DFT results

According to DFT-r2SCAN, W$_2$Cu$_3$Ga$_8$ (I$\bar{4}$3d) has a total DOS at the Fermi energy calculated with SOC of 0.24 per eV per atom.
According to r2SCAN+rVV10, Y$_5$Bi$_4$Sb (Immm) has a total DOS at the Fermi energy calculated with SOC of 0.15 per eV per atom.
According to r2SCAN+rVV10, ZrNbTe$_3$ (C2/m) has a total DOS at the Fermi energy calculated with SOC of 0.31 per eV per atom.
According to DFT-r2SCAN, Zr4PdAu (Cmmm) has a total DOS at the Fermi energy calculated with SOC of 0.57 per eV per atom.
According to DFT-r2SCAN, CaPtZn (P6$_3$/mmc) has a total DOS at the Fermi energy calculated with SOC of 0.38 per eV per atom and a cohesive energy E$_c$ including the spin-orbit interaction of 3.67 eV atom⁻¹.
At the DFT-r2SCAN level, La$_2$NiPt$_3$Al$_4$ (P$\bar{4}$m2) shows a total DOS at the Fermi energy calculated with SOC of 0.69 per eV per atom and a cohesive energy E$_c$ including the spin-orbit interaction of 5.25 eV atom⁻¹.
At the DFT-r2SCAN level, Rh$_2$IrZn$_9$ (P$\bar{1}$) shows a total DOS at the Fermi energy calculated with SOC of 0.36 per eV per atom and a cohesive energy E$_c$ including the spin-orbit interaction of 2.76 eV atom⁻¹.
According to r2SCAN+rVV10, Ni$_2$VTeSe$_2$ (P2$_1$/m) has a total DOS at the Fermi energy calculated with SOC of 0.45 per eV per atom.
At the DFT-r2SCAN level, ScTaRu (I4/mmm) shows a total DOS at the Fermi energy calculated with SOC of 0.67 per eV per atom and a cohesive energy E$_c$ including the spin-orbit interaction of 6.28 eV atom⁻¹.
At the DFT-r2SCAN level, Hf2Fe3Si (P63/mmc) shows a total DOS at the Fermi energy calculated with SOC of 0.36 per eV per atom and a cohesive energy E$_c$ including the spin-orbit interaction of 5.57 eV atom⁻¹.
According to DFT-r2SCAN, Cs$_4$Pa$_3$Ge$_4$O$_{17}$ (C2/m) has a total DOS at the Fermi energy calculated with SOC of 0.41 per eV per atom.
According to r2SCAN+rVV10, Y$_8$Pt$_3$Te$_4$Se (R$\bar{3}$m) has a total DOS at the Fermi energy calculated with SOC of 0.61 per eV per atom.